Relaxed structures from a DFT study of Mn on Si's site at the 90° Shockley partial in Si (Fd-3m)

They can include metastable forms and reference structures, such as a clean host or a free molecule. Learned potentials proposed many of the starting structures, and made any amorphous part.

The defect in the dipole's cell (MnSi575, net moment 3 μB), relaxed in r2SCAN:
576
Lattice="18.8433 -18.9121 -0.0004 21.0148 18.9121 -0.0003 0 0 15.3992" pbc="T T T"
Si 16.456 -12.988 0.045
Si 23.084 -12.988 0.046
Si 18.671 -12.2 0.04
Si 25.256 -12.152 0.04
Si 11.934 -9.841 0.03
Si 18.64 -9.839 -0.001
Si 14.172 -9.042 -0.001
Si 9.704 -5.787 0.047
Si 30.75 3.402 0.046
Si 30.731 5.81 0.035
Si 32.958 6.675 0.044
Si 26.259 9.047 0.003
Si 21.786 9.849 -0.002
Si 28.495 9.856 0.032
Si 15.162 12.174 0.032
Si 21.752 12.209 0.037
Si 17.337 13.001 0.037
Si 23.968 12.996 0.048
Si 21.006 -16.15 0.1
Si 16.553 -15.348 0.085
Si 7.474 -6.656 0.051
Si 9.694 -3.37 0.068
Si 31.791 -2.862 0.072
Si 5.065 -2.748 0.108
Si 35.355 2.76 0.094
Si 8.646 2.899 0.13
Si 4.34 3.57 0.102
Si 17.238 15.354 0.084
Si 23.869 15.357 0.09
Si 19.414 16.162 0.095
Si 31.376 -0.557 0.217
Si 37.93 -0.394 0.185
Si 2.477 0.404 0.189
Si 35.664 0.4 0.232
Si 4.735 -0.392 0.259
Si 9.089 0.62 0.534
Si 11.36 0.63 1.425
Mn 29.453 -0.454 1.705
Si 15.748 -0.394 1.692
Si 24.704 0.386 1.699
Si 26.449 -3.561 1.843
Si 13.149 -3.471 1.825
Si 19.902 -3.54 1.831
Si 15.45 -2.739 1.821
Si 22.139 -2.736 1.825
Si 22.431 -0.388 1.755
Si 18.012 0.395 1.756
Si 18.289 2.745 1.817
Si 24.987 2.734 1.826
Si 11.776 2.912 1.785
Si 20.527 3.547 1.831
Si 27.293 3.454 1.835
Si 13.991 3.599 1.804
Si 14.052 5.938 1.844
Si 15.292 -9.839 1.929
Si 21.949 -9.84 1.922
Si 28.517 -9.794 1.869
Si 17.524 -9.055 1.919
Si 24.146 -9.029 1.914
Si 30.722 -6.773 1.861
Si 17.558 -6.691 1.878
Si 24.169 -6.682 1.879
Si 13.085 -5.852 1.88
Si 19.792 -5.9 1.871
Si 26.377 -5.908 1.864
Si 28.631 -2.774 1.885
Si 27.347 5.842 1.885
Si 20.633 5.907 1.869
Si 16.258 6.705 1.866
Si 22.867 6.696 1.879
Si 9.684 6.801 1.863
Si 16.279 9.05 1.905
Si 22.899 9.06 1.918
Si 11.897 9.819 1.866
Si 25.132 9.842 1.93
Si 18.476 9.854 1.915
Si 17.692 -16.141 2.018
Si 19.89 -15.348 2.016
Si 13.085 -13.019 1.976
Si 19.786 -12.992 1.971
Si 15.314 -12.212 1.965
Si 21.985 -12.195 1.965
Si 10.814 -9.024 1.957
Si 10.827 -6.619 1.96
Si 32.899 -5.965 1.954
Si 6.317 -5.887 1.981
Si 32.834 -3.629 2.011
Si 6.244 -3.514 2.019
Si 34.972 -2.768 2.017
Si 8.464 -2.648 2.03
Si 31.941 2.666 2.007
Si 5.437 2.769 2.037
Si 34.173 3.519 2.008
Si 7.566 3.662 2.042
Si 7.506 5.994 1.971
Si 29.599 6.626 1.953
Si 29.61 9.032 1.956
Si 18.438 12.209 1.957
Si 25.107 12.214 1.966
Si 20.636 13.002 1.967
Si 20.53 15.357 2.011
Si 22.728 16.151 2.021
Si 1.405 -0.401 2.105
Si 34.536 -0.435 2.15
Si 39.009 0.41 2.097
Si 5.803 0.422 2.208
Si 32.204 0.303 2.265
Si 8.085 -0.31 2.393
Si 12.376 -0.302 3.42
Si 27.911 0.237 3.484
Si 14.671 0.408 3.592
Si 12.025 -2.644 3.741
Si 19.089 -0.399 3.687
Si 25.657 -0.408 3.661
Si 21.348 0.405 3.69
Si 14.999 2.752 3.72
Si 17.222 3.54 3.745
Si 10.774 3.76 3.736
Si 18.634 -9.845 3.849
Si 25.223 -9.825 3.843
Si 20.848 -9.052 3.841
Si 27.419 -9.052 3.799
Si 14.166 -9.049 3.849
Si 14.196 -6.667 3.809
Si 20.876 -6.696 3.803
Si 27.419 -6.732 3.788
Si 29.636 -6.059 3.786
Si 16.451 -5.901 3.798
Si 23.087 -5.894 3.797
Si 29.634 -3.753 3.763
Si 16.552 -3.537 3.753
Si 23.18 -3.542 3.762
Si 18.815 -2.75 3.753
Si 25.392 -2.753 3.752
Si 28.377 2.601 3.758
Si 21.614 2.757 3.752
Si 23.878 3.54 3.754
Si 17.325 5.897 3.785
Si 23.975 5.903 3.798
Si 10.779 6.066 3.775
Si 12.997 6.746 3.773
Si 19.54 6.698 3.797
Si 26.23 6.666 3.811
Si 12.998 9.067 3.792
Si 19.57 9.057 3.835
Si 15.194 9.843 3.831
Si 21.786 9.849 3.847
Si 21.005 -16.153 3.949
Si 16.547 -15.353 3.933
Si 16.451 -12.992 3.895
Si 23.081 -12.992 3.896
Si 18.667 -12.205 3.889
Si 25.254 -12.159 3.89
Si 11.926 -9.852 3.88
Si 7.474 -6.656 3.9
Si 9.705 -5.787 3.897
Si 9.695 -3.37 3.918
Si 35.347 2.755 3.941
Si 30.706 3.366 3.905
Si 30.709 5.787 3.89
Si 32.942 6.659 3.896
Si 26.257 9.05 3.85
Si 28.494 9.856 3.88
Si 15.158 12.179 3.872
Si 21.752 12.209 3.886
Si 17.335 13.003 3.885
Si 23.968 12.996 3.896
Si 17.234 15.356 3.937
Si 23.869 15.356 3.938
Si 19.411 16.162 3.939
Si 31.758 -2.882 3.962
Si 5.065 -2.749 3.957
Si 37.909 -0.396 4.009
Si 2.476 0.402 4.037
Si 8.648 2.898 3.979
Si 4.338 3.567 3.951
Si 4.735 -0.393 4.108
Si 35.63 0.392 4.05
Si 31.229 -0.614 4.314
Si 9.092 0.62 4.383
Si 28.992 -0.626 5.319
Si 11.363 0.63 5.275
Si 15.747 -0.393 5.543
Si 22.382 -0.387 5.634
Si 18.011 0.395 5.607
Si 24.626 0.408 5.599
Si 11.777 2.912 5.635
Si 28.519 -9.798 5.721
Si 30.735 -6.787 5.719
Si 17.556 -6.692 5.729
Si 24.156 -6.699 5.726
Si 13.084 -5.853 5.729
Si 19.787 -5.902 5.723
Si 26.361 -5.931 5.708
Si 26.419 -3.595 5.674
Si 13.149 -3.471 5.675
Si 19.892 -3.543 5.687
Si 28.634 -2.913 5.668
Si 15.45 -2.739 5.672
Si 22.125 -2.738 5.684
Si 18.288 2.744 5.667
Si 24.964 2.749 5.685
Si 20.526 3.548 5.68
Si 27.268 3.471 5.687
Si 13.992 3.599 5.654
Si 14.053 5.938 5.693
Si 20.632 5.907 5.718
Si 27.337 5.855 5.734
Si 16.259 6.706 5.714
Si 22.866 6.696 5.728
Si 9.686 6.798 5.713
Si 11.902 9.809 5.719
Si 13.088 -13.017 5.825
Si 19.783 -12.996 5.82
Si 15.315 -12.209 5.813
Si 21.98 -12.201 5.814
Si 15.292 -9.839 5.778
Si 21.943 -9.847 5.771
Si 17.523 -9.055 5.768
Si 10.812 -9.025 5.807
Si 24.138 -9.041 5.763
Si 10.826 -6.62 5.809
Si 32.912 -5.975 5.806
Si 6.317 -5.887 5.83
Si 7.507 5.992 5.82
Si 29.593 6.626 5.806
Si 29.608 9.032 5.806
Si 16.279 9.051 5.751
Si 22.899 9.059 5.767
Si 25.131 9.843 5.779
Si 18.476 9.853 5.764
Si 18.437 12.208 5.804
Si 25.106 12.215 5.815
Si 20.636 13.002 5.815
Si 17.689 -16.144 5.864
Si 19.887 -15.352 5.864
Si 32.851 -3.642 5.87
Si 6.244 -3.514 5.868
Si 34.981 -2.757 5.871
Si 8.465 -2.648 5.879
Si 1.394 -0.403 5.947
Si 38.992 0.405 5.931
Si 31.949 2.664 5.857
Si 5.438 2.768 5.886
Si 34.173 3.523 5.856
Si 7.567 3.661 5.891
Si 20.53 15.359 5.858
Si 22.728 16.15 5.869
Si 34.588 -0.413 6.015
Si 5.806 0.422 6.055
Si 8.086 -0.31 6.241
Si 32.3 0.32 6.159
Si 12.378 -0.302 7.272
Si 28.027 0.309 7.313
Si 14.675 0.409 7.447
Si 19.072 -0.398 7.549
Si 25.738 -0.4 7.475
Si 27.42 -9.052 7.648
Si 27.421 -6.734 7.633
Si 29.64 -6.059 7.635
Si 16.45 -5.901 7.649
Si 23.095 -5.889 7.646
Si 29.647 -3.757 7.607
Si 16.549 -3.537 7.605
Si 23.197 -3.533 7.609
Si 18.809 -2.75 7.608
Si 25.418 -2.744 7.591
Si 12.026 -2.644 7.592
Si 21.321 0.411 7.562
Si 28.393 2.651 7.604
Si 14.999 2.754 7.573
Si 21.606 2.76 7.608
Si 17.224 3.539 7.597
Si 23.868 3.55 7.615
Si 10.773 3.759 7.587
Si 17.325 5.896 7.635
Si 10.779 6.064 7.626
Si 12.998 6.742 7.625
Si 19.541 6.696 7.649
Si 13.001 9.062 7.646
Si 16.454 -12.988 7.743
Si 23.081 -12.993 7.745
Si 18.67 -12.202 7.738
Si 25.254 -12.16 7.739
Si 11.929 -9.848 7.73
Si 18.636 -9.842 7.698
Si 25.223 -9.827 7.692
Si 14.168 -9.047 7.699
Si 20.851 -9.049 7.691
Si 14.196 -6.666 7.659
Si 20.881 -6.691 7.652
Si 9.705 -5.786 7.746
Si 30.717 5.796 7.741
Si 23.969 5.911 7.653
Si 26.225 6.674 7.663
Si 32.948 6.665 7.745
Si 19.571 9.055 7.685
Si 26.255 9.055 7.701
Si 15.198 9.836 7.682
Si 21.787 9.846 7.697
Si 28.493 9.858 7.73
Si 15.167 12.17 7.724
Si 21.753 12.207 7.734
Si 17.34 13.002 7.735
Si 23.969 12.993 7.746
Si 21.005 -16.153 7.796
Si 16.553 -15.348 7.782
Si 7.474 -6.655 7.75
Si 9.695 -3.369 7.768
Si 31.773 -2.888 7.81
Si 5.065 -2.749 7.804
Si 35.355 2.759 7.79
Si 8.647 2.898 7.829
Si 30.724 3.38 7.755
Si 4.338 3.567 7.8
Si 17.242 15.355 7.784
Si 23.87 15.355 7.786
Si 19.418 16.161 7.79
Si 37.933 -0.394 7.868
Si 2.478 0.402 7.876
Si 35.671 0.401 7.915
Si 4.735 -0.393 7.951
Si 31.321 -0.608 8.174
Si 9.089 0.619 8.234
Si 29.071 -0.622 9.139
Si 11.36 0.63 9.125
Si 15.748 -0.393 9.401
Si 24.677 0.404 9.426
Si 26.435 -3.587 9.519
Si 13.149 -3.47 9.526
Si 19.901 -3.54 9.535
Si 28.651 -2.9 9.505
Si 15.45 -2.738 9.525
Si 22.136 -2.735 9.53
Si 22.416 -0.386 9.472
Si 18.013 0.396 9.473
Si 18.288 2.746 9.522
Si 24.976 2.75 9.531
Si 11.776 2.912 9.486
Si 20.526 3.548 9.539
Si 27.275 3.486 9.535
Si 13.99 3.601 9.506
Si 14.051 5.942 9.549
Si 15.295 -9.835 9.628
Si 21.947 -9.843 9.62
Si 28.519 -9.798 9.571
Si 17.526 -9.052 9.618
Si 24.142 -9.037 9.612
Si 30.738 -6.788 9.57
Si 17.559 -6.689 9.578
Si 24.164 -6.693 9.574
Si 13.085 -5.851 9.58
Si 19.792 -5.899 9.573
Si 26.37 -5.924 9.553
Si 20.633 5.907 9.572
Si 27.339 5.864 9.584
Si 16.259 6.704 9.565
Si 22.867 6.696 9.586
Si 9.685 6.798 9.563
Si 16.28 9.047 9.602
Si 22.898 9.06 9.621
Si 11.903 9.809 9.571
Si 25.131 9.84 9.634
Si 18.477 9.852 9.614
Si 17.697 -16.14 9.713
Si 19.893 -15.347 9.713
Si 13.093 -13.012 9.674
Si 19.787 -12.992 9.669
Si 15.32 -12.206 9.663
Si 21.984 -12.197 9.664
Si 10.814 -9.022 9.656
Si 10.827 -6.617 9.659
Si 32.918 -5.984 9.655
Si 6.316 -5.886 9.681
Si 32.863 -3.653 9.716
Si 6.242 -3.513 9.719
Si 34.991 -2.759 9.718
Si 8.463 -2.648 9.729
Si 31.963 2.663 9.707
Si 5.436 2.768 9.736
Si 34.183 3.528 9.704
Si 7.565 3.66 9.742
Si 7.506 5.992 9.671
Si 29.597 6.633 9.654
Si 29.61 9.037 9.656
Si 18.441 12.206 9.654
Si 25.106 12.213 9.668
Si 20.639 13 9.665
Si 20.536 15.356 9.707
Si 22.733 16.149 9.718
Si 1.416 -0.401 9.794
Si 39.028 0.413 9.777
Si 34.625 -0.41 9.87
Si 5.798 0.42 9.906
Si 32.344 0.32 10.026
Si 8.081 -0.31 10.091
Si 12.373 -0.302 11.121
Si 28.067 0.319 11.124
Si 25.776 -0.395 11.316
Si 14.666 0.408 11.296
Si 25.433 -2.737 11.436
Si 12.023 -2.644 11.442
Si 19.105 -0.398 11.403
Si 21.372 0.403 11.419
Si 28.408 2.657 11.446
Si 14.997 2.752 11.422
Si 17.22 3.542 11.448
Si 10.772 3.761 11.437
Si 18.641 -9.837 11.548
Si 25.225 -9.823 11.541
Si 14.171 -9.043 11.549
Si 20.855 -9.045 11.54
Si 27.422 -9.047 11.497
Si 14.2 -6.663 11.509
Si 20.887 -6.686 11.501
Si 27.426 -6.727 11.482
Si 29.644 -6.047 11.483
Si 16.455 -5.898 11.499
Si 23.101 -5.883 11.494
Si 29.657 -3.743 11.455
Si 16.556 -3.535 11.455
Si 23.209 -3.526 11.456
Si 18.82 -2.748 11.458
Si 21.62 2.756 11.46
Si 23.885 3.536 11.47
Si 17.324 5.899 11.487
Si 23.977 5.901 11.506
Si 10.778 6.066 11.478
Si 19.539 6.699 11.5
Si 26.233 6.661 11.523
Si 12.995 6.751 11.48
Si 12.995 9.075 11.505
Si 19.57 9.058 11.537
Si 15.198 9.833 11.532
Si 21.786 9.849 11.549
Si 21.005 -16.152 11.649
Si 16.563 -15.341 11.631
Si 16.462 -12.982 11.593
Si 23.082 -12.991 11.596
Si 18.675 -12.197 11.588
Si 25.254 -12.157 11.589
Si 11.932 -9.843 11.579
Si 7.473 -6.655 11.6
Si 9.704 -5.786 11.596
Si 9.694 -3.37 11.618
Si 35.37 2.767 11.637
Si 30.735 3.393 11.595
Si 30.722 5.805 11.587
Si 32.954 6.671 11.594
Si 26.258 9.047 11.557
Si 28.494 9.858 11.581
Si 15.17 12.164 11.574
Si 21.752 12.21 11.587
Si 17.343 12.998 11.585
Si 23.968 12.996 11.598
Si 17.25 15.349 11.631
Si 23.868 15.357 11.639
Si 19.424 16.159 11.638
Si 31.792 -2.892 11.651
Si 5.064 -2.748 11.657
Si 37.974 -0.392 11.707
Si 2.473 0.402 11.736
Si 35.736 0.415 11.742
Si 8.646 2.899 11.68
Si 4.338 3.568 11.651
Si 4.732 -0.392 11.808
Si 31.353 -0.61 12.011
Si 9.087 0.62 12.083
Si 29.106 -0.596 12.964
Si 11.357 0.63 12.975
Si 15.746 -0.393 13.243
Si 22.476 -0.389 13.339
Si 18.01 0.396 13.309
Si 24.773 0.382 13.314
Si 11.775 2.912 13.336
Si 28.518 -9.789 13.423
Si 30.723 -6.751 13.437
Si 17.565 -6.685 13.428
Si 24.168 -6.688 13.423
Si 13.085 -5.851 13.429
Si 19.799 -5.895 13.423
Si 26.373 -5.915 13.401
Si 26.445 -3.577 13.367
Si 13.149 -3.471 13.375
Si 19.912 -3.536 13.386
Si 28.658 -2.873 13.35
Si 15.45 -2.739 13.372
Si 22.154 -2.733 13.383
Si 18.289 2.745 13.369
Si 24.998 2.734 13.39
Si 27.3 3.446 13.402
Si 20.527 3.549 13.384
Si 13.989 3.599 13.355
Si 27.353 5.839 13.445
Si 14.051 5.938 13.396
Si 20.633 5.908 13.42
Si 16.258 6.706 13.417
Si 22.867 6.696 13.432
Si 9.685 6.805 13.415
Si 11.894 9.836 13.43
Si 13.104 -13 13.523
Si 19.786 -12.992 13.52
Si 15.328 -12.198 13.512
Si 21.984 -12.196 13.515
Si 15.3 -9.829 13.478
Si 21.948 -9.841 13.471
Si 10.815 -9.022 13.506
Si 17.531 -9.048 13.468
Si 24.144 -9.033 13.461
Si 10.827 -6.618 13.509
Si 32.919 -5.988 13.504
Si 6.317 -5.887 13.531
Si 31.982 2.694 13.543
Si 7.507 5.996 13.521
Si 29.601 6.632 13.504
Si 29.611 9.036 13.505
Si 16.279 9.05 13.456
Si 22.899 9.06 13.469
Si 25.132 9.842 13.483
Si 18.476 9.853 13.466
Si 18.439 12.207 13.507
Si 25.106 12.214 13.517
Si 20.637 13.003 13.518
Si 17.693 -16.141 13.567
Si 19.891 -15.348 13.566
Si 32.868 -3.663 13.559
Si 6.243 -3.514 13.569
Si 34.995 -2.764 13.559
Si 8.463 -2.648 13.579
Si 39.006 0.409 13.649
Si 5.437 2.77 13.587
Si 34.199 3.545 13.551
Si 7.566 3.663 13.592
Si 20.531 15.359 13.561
Si 22.729 16.151 13.572
Si 1.403 -0.4 13.658
Si 34.698 -0.408 13.676
Si 5.801 0.422 13.757
Si 32.467 0.371 13.779
Si 8.082 -0.31 13.942
Si 12.374 -0.302 14.97
Si 28.323 0.227 15.076
Si 14.67 0.408 15.143
Si 19.091 -0.399 15.237
Si 25.917 -0.418 15.215
Si 21.35 0.405 15.242
Si 27.423 -9.034 15.349
Si 27.424 -6.709 15.336
Si 16.454 -5.898 15.347
Si 23.106 -5.882 15.345
Si 29.626 -3.644 15.348
Si 16.554 -3.536 15.302
Si 23.222 -3.526 15.31
Si 18.816 -2.749 15.302
Si 25.451 -2.738 15.296
Si 12.024 -2.644 15.291
Si 28.458 2.622 15.324
Si 14.998 2.752 15.27
Si 21.618 2.756 15.303
Si 17.222 3.54 15.296
Si 23.882 3.539 15.311
Si 10.772 3.76 15.286
Si 17.324 5.897 15.336
Si 10.778 6.066 15.326
Si 12.996 6.745 15.324
Si 19.54 6.698 15.348
Si 12.997 9.067 15.345
Si 25.227 -9.816 15.392
Si 20.855 -9.045 15.391
Si 14.199 -6.662 15.359
Si 20.89 -6.687 15.352
Si 29.624 -5.977 15.351
Si 23.976 5.903 15.351
Si 26.233 6.663 15.366
Si 19.571 9.057 15.386
Si 15.195 9.84 15.386
